HSE06 gives monoclinic Al3Co3Nb2TaLi3 (Cc, no. 9) (remark: doubtful: it includes the strain energy of another functional's geometry) an E_rel (reference: Imm2 ordering, 100% unlike pairs) of 165.7 meV/atom.